## orthorhombic BiCdO$_{2}$Cl in No. 63
r²SCAN+rVV10 results
average electron effective mass: 0.51 m_e

## Bi2ThO4Cl2 in I4/mmm
r²SCAN+D4 results
average electron effective mass: 0.47 m_e

## tetragonal Ag$_{2}$MgF$_{4}$ in No. 139
DFT (r2SCAN) results
average electron effective mass: 0.50 m_e

## orthorhombic TiSnO$_{4}$ in No. 65
r²SCAN+rVV10 results
average electron effective mass: 0.80 m_e

## monoclinic Ga$_{2}$O$_{3}$
r²SCAN+rVV10 results
average electron effective mass: 0.27 m_e
measured: electron mass = 0.28 m_e (β, isotropic average, n-type, optical Hall effect)

## trigonal Pb(IO$_{3}$)$_{2}$ in No. 147
r²SCAN+rVV10 results
average electron effective mass: 1.06 m_e

## LiGaO2 in Pmc21
r²SCAN+rVV10 results
average electron effective mass: 0.39 m_e

## rhombohedral PbMgF$_{6}$ in No. 148
r²SCAN+rVV10 results
average electron effective mass: 0.84 m_e

## delafossite AgScO$_{2}$
r²SCAN+rVV10 results
average electron effective mass: 0.63 m_e

## cubic perovskite PbZrO$_{3}$
r²SCAN+rVV10 results
average electron effective mass: 0.30 m_e

## cubic K$_{2}$SiCl$_{6}$ in No. 225
r²SCAN+rVV10 results
average electron effective mass: 0.53 m_e

## trigonal Bi(IO$_{3}$)$_{2}$Cl in No. 147
DFT (r2SCAN) results
average electron effective mass: 0.88 m_e

## SrCd2Br6 in Pbcn
DFT (r2SCAN) results
average electron effective mass: 0.33 m_e

## trigonal TlThSbO$_{6}$ in No. 149
r²SCAN+rVV10 results
average electron effective mass: 0.52 m_e

## trigonal Rb$_{2}$TiF$_{6}$ in No. 164
r²SCAN+rVV10 results
average electron effective mass: 38.71 m_e

## Na2TeBr6 in R-3
DFT (r2SCAN) results
average electron effective mass: 2.00 m_e